Simulation summary

crystal & symmetry & system & functional & remark & result & observed \\
\hline
Ga$_{2}$Zn$_{2}$MgBa & #164 & - & PET-OMat-S (machine-learned potential) & without LO-TO splitting & highest optical phonon frequency at Γ 195 1/cm & - \\
Zn$_{2}$La$_{2}$AsP & #12 & - & PET-OMat-S (machine-learned potential) & - & S-wave velocity of the polycrystalline material 2.552 km/s; Debye temperature (elastic) 301.2 K & - \\
GaAlN$_{2}$ & #115 & periodic 4/4 multilayer & hybrid DFT (HSE06) & - & theoretical band gap E$_{g}$ 3.78 eV & - \\
AlGa$_{4}$P$_{3}$As$_{2}$ & #160 & ε$_{biax}$ = +3% in the (10$\bar{1}$0) plane & DFT (r2SCAN) & - & atomic volume 22.2 Å3/atom & - \\
GaIr$_{2}$Mg & #225 & - & PET-OMat-S (machine-learned potential) & - & atomic volume 14.5 Å3/atom & - \\
Pb$_{5}$SnFe$_{6}$ & #44 & - & DFT (PBEsol) & - & total magnetic moment per atom 1.07 Bohr magnetons per atom & - \\
KInO2 & P-3m1 & - & DFT (PBEsol) & - & atomic volume 14.6 Å3/atom & - \\
ZnGeO3 & Amm2 & - & HLE17 & - & theoretical minimum direct band gap 2.645 eV & - \\
SrBa$_{4}$Te$_{5}$ & #139 & - & DFT (PBEsol) & - & Debye temperature (elastic) 180.9 K & - \\
CaAgP & P63/mmc & - & DFT (r2SCAN) & - & theoretical band gap E$_{g}$ 0.45 eV & - \\
Ga3AlP3Sb & Amm2 & on the lattice of Ga3AlAs3Sb & MACE-MPA-0 (machine-learned potential) & without LO-TO splitting & highest optical phonon frequency at Γ 331 1/cm & - \\
zincblende CdS & - & - & DFT-LDA & - & theoretical minimum direct band gap 0.807 eV & band gap = 2.4 eV (zincblende, 300 K, direct) \\
Hf2GeN & P63/mmc & - & DFT (PBEsol) & - & elastic modulus C$_{33}$ 292.0 GPa; elastic modulus C$_{44}$ 134.8 GPa; polycrystalline Poisson's ratio ν (Hill average) 0.277; polycrystalline P-wave velocity 5.001 km/s; S-wave velocity of the polycrystalline material 2.777 km/s; Debye temperature (elastic) 374.2 K & - \\
GaIn$_{2}$Cd$_{3}$P$_{3}$Se$_{3}$ & #8 & ε$_{biax}$ = +1.6% in the (010) plane & hybrid DFT (HSE06) & - & unit-cell edge length a 7.323 Å; b-axis length 12.35 Å; c lattice constant 7.485 Å; D$_{calc}$ 5.016 g cm⁻³; average nearest-neighbor distance 2.527 Å; shortest P–X distance (X in the first shell) 2.398 Å & - \\
Na2PdH6 & Fm-3m & +2% uniaxial strain along [001] & HSE06+BSE & - & lowest direct exciton binding energy 0.781 eV; lowest bright exciton energy 4.180 eV; 589 nm refractive index with excitonic contributions included 2.184 & - \\
ZnAu$_{2}$CdBa & #22 & - & HISS & - & B$_{0}$ 56 GPa & - \\